Simulation summary

* 4H-SiC, complex of a substitutional vanadium impurity at the silicon site and a substitutional arsenic impurity at the silicon site, 4H polytype, charge 0, spin 1, on the hexagonal site of Si and the quasi-cubic site of Si, about Cs symmetry, nucleus: Si with 4 C at 1.83 to 1.91 Å, 3.1 Å from the atom with the most spin, mean of 2 alike: DD-PBE0 on HSE06 geometries (remark: the isotropic part lacks core polarization) isotropic ²⁹Si hyperfine coupling a -15.0 MHz, axial ²⁹Si hyperfine coupling b (A∥ = a + 2b) -0.92 MHz